phonons alone in r2SCAN, at 300 K gives Sc2SnSb (space group Cmcm) a mean free path of conduction electrons at 300 K with the r2SCAN meta-GGA of 10.0 nm.